First-principles data

With r2SCAN, we obtain for manganese on the silicon site (MnSi) in β1-Ni$_3$Si (site fraction 1/8) an a-axis lattice constant of 3.476 Å, an average nearest-neighbor distance at the 12-coordinate dopant site of 2.497 Å and a change in cell volume per atom of 1.034 %.
Calculations on Al substituting for Si in Cs2CoSiO4 (Cmc21) (1 in 4) with r2SCAN yield an a-axis lattice constant of 5.848 Å, a cell length b of 12.48 Å, a lattice parameter c of 8.156 Å, an average nearest-neighbor distance at the 4-coordinate dopant site of 1.771 Å and a change in cell volume per atom of 0.733 %.
With r2SCAN, we obtain for tetragonal ordered Ta$_{0.2}$Nb$_{0.8}$Mo (P4/mmm) an a-axis lattice constant of 3.218 Å, a lattice parameter c of 16.10 Å, a mass density of 10.29 g cm⁻³, a mean nearest-neighbour distance of 2.786 Å and a shortest interatomic distance of 2.784 Å.
Calculations on phosphorus on the sulfur site (PS) (site 5 of 5) in orthorhombic Pb$_7$S$_5$SeTe (Imm2) (10% P-doped) with r2SCAN yield an a-axis lattice constant of 4.279 Å, a cell length b of 6.048 Å, a lattice parameter c of 30.62 Å, an average nearest-neighbor distance at the 6-coordinate dopant site of 2.925 Å and a change in cell volume per atom of -0.239 %.
With r2SCAN, we obtain for bromine on the sulfur site (BrS) (site 2 of 3) in wurtzite-stannite HgCu$_2$GeS$_4$ (site fraction 1/16) an a-axis lattice constant of 7.726 Å, a cell length b of 6.575 Å, a lattice parameter c of 6.425 Å, an average nearest-neighbor distance at the 4-coordinate dopant site of 2.676 Å and a change in cell volume per atom of 2.505 %.
With PBEsol, we obtain for monoclinic TaTiCrC$_3$ (Cm) an a-axis lattice constant of 15.36 Å, a cell length b of 3.069 Å and a lattice parameter c of 5.268 Å.
With r2SCAN, we obtain for a Zn substitutional on B (site 2 of 2) in Al4As7B3 (Imm2, no. 44) (1 in 6) an a-axis lattice constant of 3.737 Å, a cell length b of 26.52 Å, a lattice parameter c of 5.450 Å, an average nearest-neighbor distance at the 4-coordinate dopant site of 2.428 Å and a change in cell volume per atom of 3.266 %.
With PBEsol, we obtain for tetragonal AuPd$_{14}$Mn (P4/mmm) an a-axis lattice constant of 5.491 Å and a lattice parameter c of 7.781 Å.